formula; symmetry; case; theory; remark; result
C10H10Br2CdN6O2; P-1; -; vdW-DF2; doubtful; mean electron mass 4.45 electron masses
orthorhombic MnFe6Al5; Cmmm; -; DFT-PBEsol; -; "density of states within about 0.4 eV of the Fermi level 1.209 states/eV per atom; largest spin moment on one atom 1.878 μB"
rhombohedral Mg2In3MnS8; R-3m; under an applied pressure of 1.5 GPa; DFT-r2SCAN; -; "density of states within about 0.4 eV of the Fermi level 0.143 states/eV per atom; spin polarisation near the Fermi level 99.77 %; largest spin moment on one atom 3.952 μB"
orthorhombic CrFeIr2; Pmmm; (001) plane strained biaxially by +3%; DFT-PBEsol; doubtful; volume 13.3 Å³ per atom
rhombohedral Pb3GeSe4; R-3m; -; rVV10; -; volume 30.9 Å³ per atom
trigonal Hf4TaSe8Te2; P3m1; -; rev-vdW-DF2; -; energy of formation -1.11 eV per atom
triclinic V2AgO6; P-1; under an applied pressure of 2 GPa; DFT-PBEsol; -; largest spin moment on one atom 0.000 μB
orthorhombic In2CuMnS4; Amm2; -; DFT-r2SCAN; -; "density of states within about 0.2 eV of the Fermi level 0.380 states/eV per atom; spin polarisation near the Fermi level -53.64 %; largest spin moment on one atom 4.100 μB"
hexagonal CoNiMn2; P-6m2; with the lattice vectors of CoNiPt2; r²SCAN+rVV10; -; net moment 2.53 μB per atom
trigonal In3Ag2Co2Sb3; P3m1; -1.2% uniaxial strain parallel to [1-100]; PBEsol+DMFT; -; "largest lasting moment of a d shell in the paramagnet 0.181 μB; largest instantaneous moment of a d shell 1.364 μB; mass enhancement of the quasiparticles 1.232"
rhombohedral KBi2NbO6; R3; -; DFT-HSE06; -; "onset of strong absorption (10 per μm) 4.305 eV; reflectance at 589 nm 15.67 %; refractive index at 589 nm 2.311; extinction coefficient at 589 nm 0.000; refractive index at 193 nm 2.417; extinction coefficient at 193 nm 1.579"
rhombohedral Y2CS; R-3m; -; PET-MAD-S 1.6 (machine-learned potential); -; "shear modulus (Hill average) 76.77 GPa; Young's modulus (Hill average) 182.9 GPa; elastic constant C11 199.6 GPa; elastic constant C12 40.53 GPa; elastic constant C13 53.51 GPa; elastic constant C33 194.1 GPa"